Computed values

| formula | system | method | remark | total outer-water charge (IAO) [e] |
|---|---|---|---|---|
| [Hf(H₃SiO₄)(OH)₄(H₂O)]− in water | octahedral, singlet, ligand bound by 1 O, protonated at O ×3; ligand, in any protonation state: silicate | ωB97M-V/SMD//B3LYP-D4 with 12 explicit outer waters | - | -0.26 |
| aqueous [MoO3(H2SiO4)]²⁻ | tetrahedral, singlet, ligand bound by 1 O, protonated at O ×2; ligand, in any protonation state: silicate | ωB97M-V/SMD//B3LYP-D4 with 12 explicit outer waters | - | -0.41 |
| Ru(NH₃)₄(H₂O)₂²⁺ (aq) | octahedral, singlet | ωB97M-V/SMD//B3LYP-D4 with 12 explicit outer waters | - | 0.25 |
| [SiF₅(H₂O)]− in water | octahedral, singlet | ωB97M-V/SMD//B3LYP-D4 with 12 explicit outer waters | - | 0.02 |
| [Cu(HS)(H₂O)₄]⁺(aq) | square pyramidal, doublet; ligand, in any protonation state: sulfide | ωB97M-V/SMD//B3LYP-D4 with 12 explicit outer waters | - | 0.41 |
| aqueous [Cu(C2H3N3)(H2O)2]⁺ | T-shaped, singlet, ligand bound by 1 ring N, protonated at ring N; ligand, in any protonation state: 1,2,4-triazole | ωB97M-V/SMD//B3LYP-D4 with 12 explicit outer waters | a structure keeps a stray imaginary mode | 0.25 |
| Au(C₂H₃N₃)(H₂O)₃³⁺ (aq) | square planar, singlet, ligand bound by 1 ring N, protonated at ring N; ligand, in any protonation state: 1,2,4-triazole | ωB97M-V/SMD//B3LYP-D4 with 12 explicit outer waters | - | 0.91 |
| aqueous [Ga(C4H5NO2)(OH)(H2O)4]²⁺ | octahedral, singlet, ligand bound by 1 carbonyl O, protonated at amide N; ligand, in any protonation state: succinimidate | ωB97M-V/SMD//B3LYP-D4 with 12 explicit outer waters | - | 0.64 |
| [RuF₃(H₂O)₃]− in water | octahedral, singlet | ωB97M-V/SMD//B3LYP-D4 with 12 explicit outer waters | - | -0.22 |
| [TaCl₂(OH)₃(H₂O)](aq) | octahedral, singlet | ωB97M-V/SMD//B3LYP-D4 with 12 explicit outer waters | - | 0.31 |
| [Ba(C₂H₄NO₂)(H₂O)₈]⁺(aq) | tricapped trigonal prismatic, singlet, ligand bound by 1 carboxyl O; ligand, in any protonation state: glycinate | ωB97M-V/SMD//B3LYP-D4 with 12 explicit outer waters | - | 0.28 |
| Ti(H₃SiO₄)₂(H₂O)₄²⁺ (aq) | octahedral, singlet, ligand bound by 2 O, protonated at O ×6; ligand, in any protonation state: silicate | ωB97M-V/SMD//B3LYP-D4 with 12 explicit outer waters | - | 0.88 |
| [AgI(H₂O)](aq) | linear, singlet | ωB97M-V/SMD//B3LYP-D4 with 12 explicit outer waters | - | 0.10 |
| [Zn(C₂H₃N₄)(H₂O)₅]⁺(aq) | octahedral, singlet, ligand bound by 1 ring N; ligand, in any protonation state: 3-amino-1,2,4-triazole | ωB97M-V/SMD//B3LYP-D4 with 12 explicit outer waters | - | 0.17 |
| aqueous [Ru(HPO4)(H2O)5]⁺ | octahedral, doublet, ligand bound by 1 phosphoryl O, protonated at phosphoryl O; ligand, in any protonation state: phosphate | ωB97M-V/SMD//B3LYP-D4 with 12 explicit outer waters | - | 0.52 |
| [WO(H₂PO₄)₂(OH)₂(H₂O)](aq) | octahedral, singlet, ligand bound by 2 phosphoryl O, protonated at phosphoryl O ×4; ligand, in any protonation state: phosphate | ωB97M-V/SMD//B3LYP-D4 with 12 explicit outer waters | - | 0.38 |